First-principles data

Within r2SCAN meta-GGA, rhombohedral titanium platinum nitride (Ti₃PtN) [R-3c] is found to have a Bader partial charge averaged over Ti sites of 1.53 e, a Bader partial charge averaged over Pt sites of -2.63 e and a Bader partial charge averaged over N sites of -1.96 e. Within r2SCAN meta-GGA, SrPtAl9 [P63/mmc] is found to have a Bader partial charge averaged over Sr sites of 1.34 e, a Bader partial charge averaged over Pt sites of -4.77 e and a Bader partial charge averaged over Al sites of 0.38 e.